Simulation summary

Q: What does r²SCAN give for 6H-SiC in P6_3mc (P63mc starting geometry) (remark: doubtful: it includes the strain energy of another functional's geometry)?
A: The total energy with respect to the P3m1 structure is -0.26 meV per atom.

Q: What does GGA-PBEsol give for ordered ZnS0.5Se0.5 in R3m?
A: The total energy with respect to the P3m1 structure is -3.30 meV per atom.

Q: What does SCAN give for 2H-Si0.5Ge0.5?
A: The total energy with respect to the P3m1 structure is 6.67 meV per atom.